Simulation summary

Crystal & Space group & Method & Formation energy from the elements [eV/atom] \\
\hline
BaAg₃In₄ & P4/mmm, #123 & OFR2 & -0.3 \\